amorphous HfO2 with 6.7 OH per nm², reaction Hf(NMe2)4 → HfC8H24N4(H)* (in which the surface's O-H bond parts, with what it took from the surface in brackets; Hf(NMe2)4 = tetrakis(dimethylamido)hafnium) at a full inhibitor layer of butyl(dimethylamino)dimethylsilane (bound by SiMe2(nBu)(NMe2) + H* → SiC6H15* + C2H7N; 2.5 per nm²), less one molecule per cell,, 1.19 nm² cell, gas at 10 Pa by transition-state theory on rev-vdW-DF2//r²SCAN+rVV10 (remark: not checked against measurements; one patch of a glass that a learned potential made; with estimated vibrations) => log10 of the rate constant from the adsorbed state in s⁻¹ at 250 °C 12.1